First-principles data

According to r2SCAN, potassium osmium oxide (KOs2O6) in P-1, no. 2 has a shortest Os–O bond length of 1.87 Å and a shortest K–O bond length of 2.71 Å. According to r2SCAN, intermetallic Mg3Zr12Ti in P4/mmm, no. 123 has a shortest Zr–Ti bond length of 3.11 Å, a shortest Zr–Zr distance of 3.11 Å and a shortest Mg–Zr bond length of 3.16 Å. At the r²SCAN+U level, Li3MnV(PO4)3 in P-1 shows a shortest P–O bond length of 1.51 Å, a shortest V–O bond length of 1.81 Å, a shortest Li–O bond length of 1.93 Å and a shortest Mn–O bond length of 2.14 Å. According to r²SCAN+rVV10, Bi3La6TeSe2 in C2/m, no. 12 has a shortest La–Se bond length of 3.11 Å, a shortest La–Bi bond length of 3.20 Å and a shortest La–Te bond length of 3.22 Å. According to r²SCAN+rVV10, C17H14O2 in Cc, no. 9 has a shortest H–O bond length of 1.03 Å, a shortest C–H bond length of 1.08 Å, a shortest C–O bond length of 1.27 Å and a shortest C–C distance of 1.35 Å. According to r2SCAN, intermetallic LaMgGa in Pnma, no. 62 has a shortest La–Ga bond length of 3.02 Å and a shortest Mg–Ga bond length of 3.25 Å. According to r²SCAN+rVV10, NpK2I2Cl4 in C2/m, no. 12 has a shortest Np–Cl bond length of 2.60 Å, a shortest Np–I bond length of 3.00 Å and a shortest K–Cl bond length of 3.22 Å. At the r2SCAN level, intermetallic MgHfBi in P4/nmm, no. 129 shows a shortest Mg–Bi bond length of 3.00 Å and a shortest Hf–Hf distance of 3.08 Å. At the r2SCAN level, vanadium nickel nitride (V4Ni2N) in Fd-3m, no. 227 shows a shortest V–N bond length of 2.00 Å and a shortest V–Ni bond length of 2.32 Å. According to r²SCAN+rVV10, C16H20MnN10O4S2 in P-1, no. 2 has a shortest O–H bond length of 0.97 Å, a shortest N–H bond length of 1.01 Å, a shortest C–H bond length of 1.08 Å, a shortest C–N bond length of 1.18 Å, a shortest C–O bond length of 1.25 Å and a shortest C–C distance of 1.38 Å. According to r²SCAN+rVV10, zirconium antimonide (ZrSb) in P6_3/mmc, no. 194 has a shortest Zr–Sb bond length of 2.93 Å. At the r²SCAN+rVV10 level, Rb3Ce2PuSe6 in C2/m shows a shortest Pu–Se bond length of 2.95 Å, a shortest Ce–Se bond length of 2.99 Å and a shortest Rb–Se bond length of 3.43 Å.